Computed values

According to transition-state theory on r²SCAN+rVV10 (no better than guessing on published processes), the initial uptake of HfCl4 after the inhibitor iodoethane (100 Pa; a layer with a one-molecule gap in each cell wherever it stays) on bare Cu(111) versus amorphous HfO2 with 6.7 OH per nm² (precursor at 10 Pa) (remark: this method missed its lab check on sticking probabilities; first steps on ideal surfaces, not a film's selectivity; one patch of a glass that a learned potential made; the limits are for a further step that takes 1 s or no time; this approach missed its lab check on selectivity; uptake on HfO2 may be too high) has a minimum log10 ratio of the uptake rate on Cu(111) to that on HfO2 at 350 °C of -7.2 and an upper limit of the common logarithm of the uptake rate on Cu(111) divided by that on HfO2, 350 °C of 0.0.